According to r2SCAN0, fcc Pd has a μ_spin(Pd) of 0.51 Bohr magnetons.